Computed values

When HfIn₆O₁₂Y (R-3) is calculated with r2SCAN, the heat of formation is -2.25 eV atom⁻¹.
We ran r2SCAN on ordered Al₂CSe₀.₅S₀.₅ (I-4) and found that its net spin moment is 0.00 μB per atom.
We ran optB86b-vdW on 2H-WSe2 (P63/mmc) and found that its net spin moment is 0.00 μB per atom.
We ran r2SCAN's bands fitted to HSE06's (with spin-orbit coupling) on CdCu₂S₃SiTe (Cm) and found that its HSE06+SOC band gap of the bands used is 1.72 eV.
We ran HSE06 on rock-salt LaN (Fm-3m) and found that its valence-band N_v*K* at the HSE06 level is 3.1, its smallest eigenvalue of the HSE06 hole effective mass tensor is 0.61 m₀, its HSE06 hole effective mass along the heaviest direction is 0.61 m₀, its smallest HSE06 direct gap between the top two valence bands near the band edge is 0.03 eV, its assured hole Fermi surface complexity factor (HSE06) is 3.1 and its assured m*_DOS,h (HSE06) is 1.30 m₀.
When K2LaC6S2 (P-3m1) is calculated with r2SCAN, the calculated density is 2.95 g/cm3, the E_compound − E_competing phases is -8 meV atom⁻¹, the cohesive energy of the solid is 6.04 eV atom⁻¹ and the D(E_F) is 0.22 per eV per atom.
When the (1-11) facet of ordered Na₀.₅Li₀.₅MoOBrF₄ (P-1) is calculated with r2SCAN+rVV10, the surface formation energy is 0.23 J m⁻².
When Ho2Ni3Si5 (Ibam) is calculated with r2SCAN, the principal plasma energy ratio ħω_p,mid/ħω_p,max is 0.94, the total solar absorptance of a smooth, flat surface is 45 %, the light transmittance τ_v of a layer of thickness 10 nm under daylight illumination is 25 %, the localized surface plasmon resonance quality factor −ε_1/ε_2 at 250 nm is 0.00, the spectral reflectance at 250 nm is 43 % and the ΔR between polarizations at 250 nm is 5 points.